[DFT-HSE06] KNbO3 [Amm2]: calculated band-gap energy = 3.61 eV
[r²SCAN, against HSE06's band edges] monoclinic Ga₂Ag₂Se₃S [C2], Nᵢ center: donor ionisation energy (EC − ED) = 1.16 eV, acceptor ionisation energy (EA − EV) = 1.60 eV, depth of the deepest CTL from the closest band edge = 0.48 eV
[DFT-r2SCAN] monoclinic TaPrO₄ [P2₁/c], (012) surface: surface energy = 0.99 J m⁻²
[DFT-r2SCAN] trigonal In₃Rh₂ [P3̄m1]: density ρ = 9.54 g/cm^3, ΔE vs. competing phases = 19 meV per atom, cohesive energy = 4.08 eV/atom, total density of states (TDOS) at EF = 0.64 per eV per atom
[DFT-r2SCAN] B2 RhSc [Pm3̄m]: density ρ = 7.42 g/cm^3, ΔE vs. competing phases = -132 meV per atom, cohesive energy = 5.80 eV/atom, total density of states (TDOS) at EF = 0.27 per eV per atom
[r²SCAN+rVV10] rhombohedral Bi₃Sb [R3m]: magnetization M = 0.00 μ_B/atom
[DFT-r2SCAN] YAlO3 [Pnma]: density ρ = 5.35 g/cm^3, ΔE vs. competing phases = -1 meV per atom, cohesive energy = 6.88 eV/atom [measured: density 5.35 g/cm³ (orthorhombic, single crystal, undoped)]
[the study of a defect (r²SCAN, against HSE06's band edges, with one trapped carrier's self-interaction removed)] SrSiO3 [Pm-3m], B on Si's site: dopant formation energy at mid-gap = 1.27 eV
[DFT-r2SCAN] tetragonal ScSb₂ [I4/mcm]: formation energy = -0.59 eV/atom
[r²SCAN+D4] rhombohedral BiYTe₃ [R3m]: density ρ = 6.48 g/cm^3, ΔE vs. competing phases = 27 meV per atom [measured: BiYTe3 (Bi2Te2S type, R-3m): density 6.7 g/cm³ (X-ray density)]
[DFT-r2SCAN] tetragonal Pt₄Si [P4/nmm], (112) surface: work function = 5.43 eV
[DFT-r2SCAN] orthorhombic Hf₂MgN₃ [Pnma], V_N× center: total magnetic moment difference (cell with one vacancy minus perfect cell) = 0.00 μB
[DFT-r2SCAN] D019 Fe₃Ge [P6₃/mmc], (101̄0) surface: meta-GGA (r2SCAN) adsorption energy for *O = -0.589 eV
[DFT-HSE06] monoclinic Ag₃CsTe₂ [C2/m]: calculated band-gap energy = 1.08 eV
[DFT-r2SCAN] triclinic Nb₄₈Si₁₅As [P1]: magnetization M = 0.00 μ_B/atom
[DFT-r2SCAN] cubic RuFe [Pm3̄m], (100) surface: surface energy = 2.76 J m⁻²
[DFT-r2SCAN] rhombohedral TcCr₇ [R3̄m]: shear modulus G = 122 GPa, Young's modulus of elasticity = 282 GPa
[DFT-r2SCAN] orthorhombic NbTi [Cmmm]: magnetization M = 0.57 μ_B/atom
[r²SCAN+rVV10] trigonal Zn₂SrAs₂ [P3̄m1]: density ρ = 5.54 g/cm^3, ΔE vs. competing phases = -91 meV per atom, cohesive energy = 3.10 eV/atom
[r²SCAN+rVV10] tetragonal Cd₃PdSr₄ [P4/mmm]: density ρ = 5.48 g/cm^3, ΔE vs. competing phases = 38 meV per atom, cohesive energy = 2.39 eV/atom, total density of states (TDOS) at EF = 0.61 per eV per atom
[r²SCAN+rVV10] hexagonal TaScN₂ [P6₃/mmc], (0001) surface: work function = 3.57 eV
[DFT-HSE06] orthorhombic Sc₃YO₆ [Ibca]: calculated smallest direct gap = 5.79 eV
[DFT-r2SCAN] Bi15NiV16O64 [I-4m2]: formation energy = -2.07 eV/atom
[r²SCAN+U] Ni₂CrO₅B ludwigite: calculated band-gap energy = 3.09 eV